When brittle cleavage parallel to the (01-12) crystallographic plane of silica (SiO2) [P3121] (α-quartz, cut through a 0.23 Å interplanar gap, terminations O and Si) is calculated with PBEsol on rescaled r²SCAN geometries (remark: not checked against measurements; a lower magnetic state may have been missed; may depend on the slab's thickness; the indices depend on the axes' setting, which may be turned 180° about c from the usual one), the rigid work of separation (both faces together, unrelaxed) is 6.62 J/m².